1. AlInN₂ [R3m], neutral interstitial indium (Inᵢ), 28-atom cell: DFT-PBE calculated max. energy gap near EF 0.920 eV, calculated E_LUMO − E_HOMO 0.000 eV [observed: Al0.5In0.5N (alloy, wurtzite, P63mc): optical gap 2.56 eV (film, sputtered on sapphire, degenerate n-type 10^20-10^21 cm-3, Burstein-Moss shifted)]
2. Al₃InCu₂ [Fmm2], (110)-oriented surface, 6.5 Å film: PET-OMat-S (machine-learned potential) specific surface energy 0.86 J m-2
3. Sc₇YN₈ [P2/m], nitrogen-site carbon (C_N) (site 2 of 4), 1 in 16: DFT-PBEsol substitution energy E_sub 4.12 eV
4. SnGeSi4O12 [C2]: DFT-PBEsol calculated density 3.366 g/cm^3, nearest-neighbor distance averaged over all atoms 1.652 Å, cell parameter a 8.878 Å, b-axis length 4.904 Å, cell parameter along the c axis 11.23 Å, β (conventional cell) 90.58 deg
5. epsilon-Ag3Sn [Pmmn], (100) surface, 7.3 Å film: DFT-PBE nearest-neighbor distance averaged over all atoms 2.979 Å, z_max − z_min of the slab's atomic positions 5.101 Å, shortest interatomic distance 2.916 Å
6. eta-Sn₄Au [Ccce]: DFT-PBE density of states within about 0.2 eV of the Fermi energy 0.449 states/eV per atom
7. Ge₂BiSbTe₅ [Cm]: DFT-PBE ΔHf -0.09 eV atom⁻¹
8. Cs₂HI [P4/mbm]: SCAN (remark: doubtful: it includes the strain energy of another functional's geometry) ΔHf -1.02 eV atom⁻¹
9. beta-trisilicon tetranitride, nitrogen-site carbon (C_N) (site 1 of 2), 1 in 24: PBE+D4 net μ_spin per cell 1 μB, maximum local spin moment 0.356 μB
10. Na3As-type trisodium antimonide: B3LYP calculated bandgap 1.60 eV [observed: band gap 1.1 eV (α)]
11. alpha-sodium aluminum dioxide, aluminum-site germanium (Ge_Al), 1 in 16: DFT-PBEsol cell parameter a 2.891 Å, cell parameter along the c axis 15.94 Å, avg. dopant–NN distance (6 neighbors) 2.059 Å, relative variation of the volume per atom 1.512 %
12. α-SnS [Pnma], (010) surface, 6.0 Å film: DFT-PBE nearest-neighbor distance averaged over all atoms 2.510 Å, z_max − z_min of the slab's atomic positions 3.800 Å, shortest interatomic distance 2.422 Å
13. Sn₂CuLi [P3̄m1]: DFT-PBE ΔHf -0.13 eV atom⁻¹
14. InGa3TeSe3 [P3m1]: PBE+D3(BJ) cell parameter a 3.903 Å, cell parameter along the c axis 16.38 Å
15. HfSnS3Se [P3m1], Br substituting for S (site 2 of 3), 1 in 12: r²SCAN+D3(BJ) substitution energy E_sub 0.45 eV
16. In3NP2 [P3m1], (11-20) surface, 3.9 Å film: DFT-r2SCAN EA 3.73 eV
17. 4H-zinc(II) sulfide, under +2.4% of biaxial strain in the (0001) plane: DFT-r2SCAN calculated max. energy gap near EF 2.327 eV, calculated E_LUMO − E_HOMO 2.327 eV [observed: unstrained ZnS (4H, P63mc): band gap 3.85 eV]
18. In5As2Sb3 [R3m], (11-20) surface, 9.0 Å film: DFT-PBEsol valence band maximum below the vacuum level 4.70 eV
19. Au₂BrI [Amm2]: DFT-r2SCAN density of states within about 0.4 eV of the Fermi energy 0.135 states/eV per atom
20. La2ScAlO6 [R-3], Cd substituting for Sc, 1 in 4: DFT-PBEsol net μ_spin per cell 1 μB, maximum local spin moment 0.088 μB
21. α-Bi2O3 [P21/c], (010) surface, 16.2 Å film: MACE-MPA-0 (machine-learned potential) specific surface energy 0.31 J m-2
22. Fe [Fm-3m], (001) surface, 5.1 Å film: PET-MAD-S 1.6 (machine-learned potential) specific surface energy 3.81 J m-2 [observed: Fe (δ, Im-3m): mean surface energy 1.91 J/m² (at melting point, in argon, zero creep)]
23. CdCaC₂O₆ [R3̄]: DFT-PBEsol cell parameter a 4.986 Å, cell parameter along the c axis 16.49 Å
24. Mn₂SeSO₈ [Amm2]: DFT-r2SCAN atomic volume 12.6 Å³ per atom
25. Al₃N₂As [P3m1], (112̄0)-oriented surface, 6.5 Å film: DFT-PBEsol nearest-neighbor distance averaged over all atoms 1.947 Å, z_max − z_min of the slab's atomic positions 6.621 Å, shortest interatomic distance 1.813 Å
26. zinc telluride [I4̄m2], neutral missing tellurium atom (v_Te), under +1.5% of biaxial strain in the (001) plane, 32-atom cell, Zn-rich: MACE-MPA-0 (machine-learned potential) formation energy E_f 2.07 eV
27. NiCoFe₂ [P4/mmm]: MEAM (force field) (remark: doubtful: the cell is unstable against strain in DFT) Hill shear modulus 57.40 GPa, Young's modulus (Voigt–Reuss–Hill average) 156.9 GPa, second-order elastic constant C11 211.6 GPa, second-order elastic constant C12 191.9 GPa, second-order elastic constant C13 183.5 GPa, second-order elastic constant C33 226.6 GPa
28. MgZn5GaAl3O12 [Cm]: DFT-PBE ΔHf -2.03 eV atom⁻¹
29. HgPt₂Fe [P4/mmm], (110)-oriented surface, 4.1 Å film: SevenNet-0 (machine-learned potential) specific surface energy 0.83 J m-2
30. zinc-blende CdS [F-43m]: PET-OMAD-S (machine-learned potential) longitudinal wave speed cL in a polycrystal 4.114 km s⁻¹, polycrystalline shear wave velocity 1.846 km s⁻¹, elastic Debye temperature θD 212.7 K [observed: CdS (P63mc): longitudinal speed of sound 4.25 km/s (single crystal, low temperature, resonant Brillouin scattering), Debye temperature 219 K; CdS (hexagonal, class 6mm, P63mc): transverse speed of sound 1800 m/s (piezoelectrically stiffened shear mode v4D)]
31. ZnCd₂MgS₂O₂ [Amm2], neutral interstitial zinc (Znᵢ), 32-atom cell: HSE06+D3(BJ) calculated max. energy gap near EF 1.274 eV, calculated E_LUMO − E_HOMO 0.526 eV
32. 2H-aluminum monophosphide, (112̄0)-oriented surface, 3.9 Å film: WC valence band maximum below the vacuum level 6.08 eV